crystal	symmetry	system	functional	result
GeSi3	Imm2	+1% biaxial strain in the (010) plane	DFT-PBEsol	distance from germanium to the furthest atom in its first coordination sphere 2.453 angstrom; out-of-plane strain normal to (010) -0.336 %
VZrSiGe	Pmm2, #25	at a pressure of 5 GPa	DFT-PBEsol	distance from germanium to the furthest atom in its first coordination sphere 3.055 angstrom; volume change -3.256 %
Ni3CoGeSi3	Pm, #6	ε_biax = +2% in the (010) plane	DFT-r2SCAN	distance from germanium to the furthest atom in its first coordination sphere 2.644 angstrom; out-of-plane strain normal to (010) -3.320 %
NiRuGeSi	Pmn21, #31	-	DFT-r2SCAN	distance from germanium to the furthest atom in its first coordination sphere 2.711 angstrom
Si2GeSn	Cm, #8	ε_[100] = -2.4%, uniaxial	DFT (LDA)	distance from germanium to the furthest atom in its first coordination sphere 2.602 angstrom; strain averaged over the two transverse directions 0.617 %
SnMg2GeO6	Cm, #8	ε_biax = -1.6% in the (100) plane	DFT-PBEsol	distance from germanium to the furthest atom in its first coordination sphere 1.851 angstrom; out-of-plane strain normal to (100) 1.704 %
Pt4GeSi3	Pmn21, #31	-	DFT-PBEsol	distance from germanium to the furthest atom in its first coordination sphere 2.904 angstrom
Co4GeSi3	P21	+0.5% uniaxial strain along [001]	DFT-PBEsol	distance from germanium to the furthest atom in its first coordination sphere 2.806 angstrom; strain averaged over the two transverse directions -0.139 %
GeSi2O6	C222, #21	ε_[010] = +1%, uniaxial	DFT-PBEsol	distance from germanium to the furthest atom in its first coordination sphere 1.735 angstrom; strain averaged over the two transverse directions -0.324 %
Ge5Si11	Pm, #6	ε_biax = -1% in the (010) plane	DFT-r2SCAN	distance from germanium to the furthest atom in its first coordination sphere 2.431 angstrom; out-of-plane strain normal to (010) 0.446 %
Si8C5Ge3	Cm, #8	ε_[001] = -2.4%, uniaxial	DFT-r2SCAN	distance from germanium to the furthest atom in its first coordination sphere 2.329 angstrom; strain averaged over the two transverse directions 0.575 %
GeSiO4	C2, #5	ε_biax = +1.5% in the (001) plane	DFT-PBEsol	distance from germanium to the furthest atom in its first coordination sphere 1.773 angstrom; out-of-plane strain normal to (001) -0.452 %
SnSi3C2Ge2	Cm, #8	ε_biax = +1% in the (010) plane	DFT-PBE	distance from germanium to the furthest atom in its first coordination sphere 3.048 angstrom; out-of-plane strain normal to (010) -0.298 %
GeSi4C	Imm2	+2% uniaxial strain along [001]	DFT (LDA)	distance from germanium to the furthest atom in its first coordination sphere 2.334 angstrom; strain averaged over the two transverse directions -0.572 %
W5Ge3Si7	Fmm2, #42	ε_biax = +1.5% in the (001) plane	DFT-PBE	distance from germanium to the furthest atom in its first coordination sphere 2.748 angstrom; out-of-plane strain normal to (001) -0.553 %
Cu12Sn2SiGe	Fmm2	-	DFT-PBE	distance from germanium to the furthest atom in its first coordination sphere 2.793 angstrom
SnGeSi2O8	Pmmm, #47	ε_[010] = +1.5%, uniaxial	DFT-PBEsol	distance from germanium to the furthest atom in its first coordination sphere 1.981 angstrom; strain averaged over the two transverse directions -0.237 %
Ge3Si3N8	Imm2, #44	ε_biax = -0.75% in the (001) plane	DFT-PBEsol	distance from germanium to the furthest atom in its first coordination sphere 2.008 angstrom; out-of-plane strain normal to (001) 0.599 %
RhGe	Pnma, #62	-	DFT-r2SCAN	distance from germanium to the furthest atom in its first coordination sphere 2.864 angstrom
Ge4S3Se5	C2, #5	ε_biax = -2% in the (001) plane	DFT-PBE	distance from germanium to the furthest atom in its first coordination sphere 2.392 angstrom; out-of-plane strain normal to (001) 0.498 %
NiPd3Ge4	Pm, #6	at a pressure of 5 GPa	DFT-PBEsol	distance from germanium to the furthest atom in its first coordination sphere 2.801 angstrom; volume change -3.084 %
Ni3CoGe2Si2	Pm, #6	ε_biax = -1.5% in the (001) plane	DFT-PBE	distance from germanium to the furthest atom in its first coordination sphere 2.679 angstrom; out-of-plane strain normal to (001) 1.493 %
SnGe2SeTe2	Imm2	+1.2% biaxial strain in the (001) plane	DFT-PBE	distance from germanium to the furthest atom in its first coordination sphere 3.329 angstrom; out-of-plane strain normal to (001) -0.837 %
SnGeSe4	P21/c, #14	ε_[010] = -0.8%, uniaxial	DFT-PBEsol	distance from germanium to the furthest atom in its first coordination sphere 2.792 angstrom; strain averaged over the two transverse directions 0.202 %